Simulation summary

When the gas-phase reaction Ru(hfac)3 → Ru(hfac)2 + hfac (hfac: hexafluoroacetylacetonato) is calculated with ωB97M(2)//PBE0-D3(BJ) (remark: not checked against measurements), the enthalpy of bond dissociation at 298 K is 359.9 kJ/mol. We ran rev-vdW-DF2 on acac ligand loss from Al(acac)I* to form AlI* + acac* on the Al/Co-terminated (110) surface of CoAl (acac: acetylacetonate) (remark: the saddle has no imaginary mode on a rigid slab; DFT didn't follow the whole path) and found that its breaking Al-O bond distance at the TS is 2.35 angstrom, its q_ads(TS), net Bader charge is -1.18 e and its ZPE(TS) − ZPE(reactant state) is -0.07 eV. When a Ga atom (bonded to 4 O at 1.81 to 1.89 Å) in amorphous InGaZnO4 (cooled at 270 K/ps) (defect-free, quenched sample 5) is calculated with HSE06 on r2SCAN geometries (remark: such values missed their lab check; a learned potential made the glass), the gallium-71 quadrupolar coupling C_Q is -21.4 MHz. When a Ga atom (bonded to 4 O; 3.21 Å from the defect) at interstitial H (charge -1; as H on metal; nearest metals Ga at 1.6 Å, Zn at 2.1 Å, Ga at 2.7 Å, Ga at 3.1 Å and Ga at 3.2 Å) in amorphous indium gallium zinc oxide with an atomic ratio of In:Ga:Zn = 1:2:1 is calculated with r2SCAN (remark: not checked against measurements; a learned potential made the glass; usually not the lowest form at this charge; includes a lasting rearrangement of the glass; without the cell's charged background, about 0.2 eV higher per unit of positive charge; with the core hole its sign may differ), the Ga 1s binding energy shift without final-state effects, relative to the Ga average in the defect-free film is 0.22 eV and the Ga 1s binding energy shift in the initial-state approximation, relative to the same atom without the defect is 0.40 eV. When the H-transfer step from adsorbed IrH(PF3)2 to the Ir(111) surface, IrH(PF3)2* → Ir(PF3)2* + H* is calculated with RPBE//rev-vdW-DF2, the ETS − EIS, with the adsorbed reactant as initial state is 0.21 eV. When the etch step *Ta + *OH + HF(g) → *Ta-F + H2O(g) (HF turning OH into H2O) on amorphous Ta2O5 with a surface OH concentration of 4.7 × 10¹⁴ cm⁻² (at a site with one Ta that starts bonded to O at 1.88, O at 1.93, O at 1.98, O at 2.01, O at 2.02 and O at 2.14 Å, 1.27 nm² cell) is calculated with RPBE//r2SCAN+rVV10 (remark: not checked against measurements; a higher saddle may lie on the way; one patch of a glass that a learned potential made; the saddle covers only a later part of the step; the surface is metastable, as it has a lower form), the Ea (from the adsorbed state) is 0.65 eV and the saddle-point energy relative to the separated-reactant asymptote is 0.04 eV. When the reaction MoBr4(g) + 2 CH3CH2OH(g) → Mo(s) + 2 CH3CHO(g) + 4 HBr(g) is calculated with rev-vdW-DF2 (remark: this method missed its lab check, putting depositions too far uphill), the reaction energy without zero-point or thermal corrections is 2.58 eV, the ΔG at 200 °C with each gas at 1 bar is 0.12 eV, the ΔG at 300 °C with each gas at 1 bar is -0.28 eV and the ΔG at 400 °C with each gas at 1 bar is -0.67 eV. When a Fe-on-Zr substitution (Fe_Zr) in monoclinic zirconia (energetically preferred configuration in each charge state) is calculated with r2SCAN (remark: the spin is unsure; not checked against measurements), the (0/1-) level relative to the valence band maximum is 0.69 eV, the dε(0/-1)/dP, referenced to the VBM is 8 meV/GPa and the linear pressure coefficient of E_CBM − ε(0/-1) is -7 meV/GPa. We ran ωB97M-V//ωB97X-D3(BJ) on the removal of one hydrogen atom from an isolated IrH(PF3) molecule to leave Ir(PF3) (remark: not checked against measurements; includes a large, rough spin-orbit shift) and found that its bond strength (BDE, 0 K) is 2.65 eV. When SiH2Br adsorbed on the Si-terminated (112) surface of tetragonal MoSi2 is calculated with optB88-vdW//rev-vdW-DF2 (remark: the same calculation in rev-vdW-DF2 missed its lab check; some starts fell apart, so it may be short-lived), the E_f [SiH4(g)/HBr(g)/H2(g) reference] is -1.77 eV. We ran ωB97M-V//ωB97X-D3(BJ) on the gas-phase dissociative ionization e⁻ + Cu(thd) → Cu + thd⁺ (rearranged) + 2 e⁻ (thd: 2,2,6,6-tetramethyl-3,5-heptanedionato) (remark: not checked against measurements) and found that its 0 K thermochemical limit for the reaction is 9.50 eV. We ran RPBE on atomic O adsorbed on TiN(111), with a full layer of NH in the places of the next N (coverage 1.08 per nm²) (remark: not checked against measurements; an idealized termination; a bond of the surface opens) and found that its Ead (negative values indicate attraction to the surface) is -5.08 eV and its adsorption energy E_ads, with ½ E(O2) as the adsorbate reference is -2.17 eV. When the reaction SiH3Cl → SiH3* + Cl* (opening one of the surface's Si-O bonds) on dried non-crystalline SiO2 featuring exposed, strained Si sites and free OH groups at an areal density of 1.4 nm⁻² (cell footprint 1.45 nm²) is calculated with r2SCAN+rVV10 (remark: one patch of a glass that a learned potential made; the slab has a lower form), the product-state length of the newly formed Si–O bond is 1.66 angstrom and the product-state length of the newly formed Cl–Si bond is 2.05 angstrom. When the F dopant at the O site of amorphous In-Zn-O with cation ratio In:Zn = 1:5 (O site whose first shell was Zn at 1.96, 1.99, 2.01 and 2.09 Å, electron chemical potential at the CBM, atomic chemical potentials set by ½F2 and ½O2) is calculated with HSE06 (remark: a learned potential made the glass; not checked against measurements; one site in one model; includes a lasting rearrangement of the glass), the E_form, charge state -1 is 0.92 eV. We ran r2SCAN on the F dopant at the O site of amorphous In-Ga-O with cation ratio In:Ga = 2:1 (O site, pre-defect bonds 1.85/1.87 Å to Ga and 2.30 Å to In, EF = EC, vs. ½F2 and ½O2) (remark: a learned potential made the glass; not checked against measurements; one site in one model; may include the glass's own relaxation; in a larger cell the conduction band may take its electrons) and found that its E_form, charge state -1 is 1.54 eV. We ran r2SCAN+rVV10 with PBEsol's Born charges and ε∞ on a TiO2/GeO2 superlattice (anatase structure, (100) orientation) (1 and 1 cation planes in turn, stress-free, space group P21/m, the ideal anatase cell's axes, single domain at 0 K and fixed strain) (remark: this method missed its lab check) and found that its mean static dielectric constant ε0 is 19.9, its static dielectric constant along the stacking direction is 19.9, its static dielectric constant along a is 19.9, its zero-frequency dielectric constant for E ∥ b is 27.0 and its εc(0) is 12.8.